Simulation summary

Compound & Symmetry & Theory & VB1–VB2 splitting [eV] \\
\hline
ErHP4O12 & P21/c & r2SCAN meta-GGA & 0.00 \\
CuAgTlBr$_{3}$ & P2$_{1}$/m & r2SCAN+rVV10 & 0.12 \\
C$_{3}$H$_{4}$CdIN$_{3}$S & P2$_{1}$/c & r2SCAN+rVV10 & 0.00 \\
Ba$_{3}$As$_{2}$P & P$\bar{6}$2m & r2SCAN+rVV10 & 0.00 \\